Simulation summary

## O vacancy holding two H in amorphous InGaZnO4 (cooled at 3 K/ps), Fermi level at the conduction band minimum (CBM), statistics over 8 possible electron trap sites
HSE06 (relaxed in HSE06) results
remark: a learned potential made the glass; not checked against measurements
share of sites whose stable charge is +2: 100 %